{"compound": "amorphous-state AlF₃", "system": "ligand transfer F* + HCl → Cl* + HF, which hands Cl to a top Al atom (originally bonded to 5 F), 1.39 nm² supercell", "method": "rev-vdW-DF2//r²SCAN+rVV10", "remark": "not checked against measurements; one site of one small amorphous model", "adsorption energy before reaction (negative if bound) [eV]": -0.70, "reaction energy (from the separated reactants to the separated products) [eV]": 0.33, "reaction energy (from the separated reactants to the adsorbed products, before desorption) [eV]": 0.14, "desorption energy of the gaseous product [eV]": 0.19}